Simulation summary

crystal; case; functional; remark; result
HCOOH(ads) → CHOH(ads) + O(ads) on acetylacetonate-covered Rh(111) (1.3 ligands/nm²); 1.57 nm² cell, acac: acetylacetonate; r2SCAN+rVV10//rev-vdW-DF2; "the same calculation in rev-vdW-DF2 missed its lab check on clean surfaces' barriers; the barrier may be too high, as the path starts above the reactants' lowest state; the slab's lower magnetic state isn't used"; "activation barrier from the adsorbed reactant 1.06 eV; reverse activation barrier from the separately adsorbed products 1.12 eV"
reaction Ir(EtCp)(CO)2* → Ir(CO)2* + (EtCp)* on Ir(111); -; r2SCAN+rVV10//rev-vdW-DF2; "the same calculation in rev-vdW-DF2 missed its lab check; an adsorbate's ring lies on the surface, and has nearly left its metal"; activation barrier from the adsorbed reactant 0.41 eV
Ni(CH3)Cl(ads) → NiCl(ads) + CH3(ads) on NiAl(100) with Al termination; -; optB88-vdW//rev-vdW-DF2; "the same calculation in rev-vdW-DF2 missed its lab check; the saddle has no imaginary mode on a rigid slab"; activation barrier from the adsorbed reactant 0.46 eV
dissociation of adsorbed H2O into OH* and H* on Ru(10-15) bearing 2.2 trimethylenemethane per nm²; 1.35 nm² cell, tmm: trimethylenemethane; rev-vdW-DF2; "this method missed its lab check on clean surfaces' barriers; the layer rearranges into a lower form than its reference; the layer has a lower arrangement that the search missed; counts from the reactant's rearranged layer; the search may have missed a lower arrangement of the layer"; activation barrier from the adsorbed reactant 0.63 eV
elementary step *CH3CH(CH3)NCHCHNC(CH3)CH3 → *CH3CH(CH3)NCHCHNC(CH2)CH3 + *H on the Ni/Si-terminated (010) facet of NiSi in the cell setting with b < a < c; -; RPBE//rev-vdW-DF2; may include a sideways shift of the top layer, which this method favours; activation barrier from the adsorbed reactant 0.99 eV
reaction Hf(MeCp)2(NH)* → Hf(MeCp)2N* + H* on Hf/N-terminated HfN(100); -; r2SCAN+rVV10//rev-vdW-DF2; "the same calculation in rev-vdW-DF2 missed its lab check; an adsorbate's ring lies on the surface, and has nearly left its metal"; activation barrier from the adsorbed reactant 1.80 eV
adsorbed AlClI3 → adsorbed AlI3 + adsorbed Cl on θ-CuAl2(101) with Al/Cu termination; -; rev-vdW-DF2; "this method missed its lab check; the path may rise further; only an estimate, as no saddle converged; further bonds break past the saddle"; activation barrier from the adsorbed reactant 0.22 eV
the reaction Sc(MeCp)3* → Sc(MeCp)2* + (MeCp)* on Al/Sc-terminated Al3Sc(111) precovered with 15.3 Al per nm²; 2.03 nm² cell; RPBE//rev-vdW-DF2; "the surface itself rearranges; the barrier may be too high, as the path starts above the reactants' lowest state; only an estimate, as no saddle converged"; activation barrier from the adsorbed reactant 1.52 eV